Zn₂Cu₈Ge [#12]
functional: r²SCAN
formation energy from the elements: -0.04 eV/atom

PtAuBi6 [R-3]
functional: r2SCAN+rVV10
formation energy from the elements: -0.04 eV/atom

C12H8CdN8S2 [P-1]
functional: r2SCAN+rVV10
formation energy from the elements: 0.06 eV/atom

Al₃NiMg₃Ge₂ [#189]
functional: r²SCAN
formation energy from the elements: -0.29 eV/atom

C₁₀H₁₂N₆O₂ [#14]
functional: r2SCAN+rVV10
formation energy from the elements: -0.14 eV/atom

Sr2In17 [R-3m]
functional: r²SCAN
formation energy from the elements: -0.18 eV/atom

C₅H₄O₂N₄ [#2]
functional: r2SCAN+rVV10
formation energy from the elements: -0.33 eV/atom

KB₃SeO₇ [#14]
functional: r²SCAN
formation energy from the elements: -2.14 eV/atom